compound, symmetry, method, result
Ca10Al3Ti4Ta3Si10O50, P-1, r2SCAN + SOC, r2SCAN gap with the coupling 3.41 eV
Y8GeSb5, #82, r2SCAN+rVV10, magnetisation 0.14 T; spin polarisation at Fermi level 30 %